First-principles data

According to GGA-PBEsol, In3Se2 (C2/m) has a density of states within about 0.4 eV of the Fermi level of 0.300 states/eV per atom. According to GGA-PBEsol, Y2HfNiCu2Al3 (Amm2) has a density of states within about 0.2 eV of the Fermi level of 0.759 states/eV per atom, a shear modulus (Hill average) of 39.46 GPa, a Young's modulus (Hill average) of 105.2 GPa, a Poisson's ratio (Hill average) of 0.334, a longitudinal speed of sound in a polycrystal of 4.889 km/s and a transverse speed of sound in a polycrystal of 2.442 km/s. According to PET-MAD-S 1.6 (machine-learned potential), Cu2In4SbAsTe4 (C222) has a lowest optical phonon at the zone centre (negative if imaginary) of 43.24 cm⁻¹. According to evGW@r2SCAN, ordered GaSe0.5S0.5 (P2/m) has a calculated smallest direct gap of 2.895 eV. At the rev-vdW-DF2 level, AuPS2 (Pm) shows a lowest optical phonon at the zone centre (negative if imaginary) of 89.57 cm⁻¹. At the r²SCAN level, CdBe3SeTe3 (Amm2) shows a lowest optical phonon at the zone centre (negative if imaginary) of 49.94 cm⁻¹. According to GGA-PBEsol, BaAg2SiSe4 (I222) (remark: doubtful: the gap is so narrow that the bands may be inverted) has a mean electron mass of 0.20 m_e. According to SG4, PtPbBiO6 (P312) has a bulk modulus of 83 GPa.